With r2SCAN meta-GGA, we obtain for Pd4CuAg in #12 a mean distance from the Ag site to its 12 nearest neighbours of 2.772 Å.

With r2SCAN meta-GGA, we obtain for AgNi3Sn3 in #8 a mean distance from the Ag site to its 12 nearest neighbours of 2.977 Å.